At the HISS level, La at the Hf position (La_Hf) in monoclinic hafnium oxide [P2_1/c, monoclinic] (net spin 3 μB at charge +2 and 2 μB at charge +1) (remark: the same atoms are lower as another defect; such values missed their lab check) shows a vertical emission energy if radiative (electron capture at charge +2) of 4.35 eV.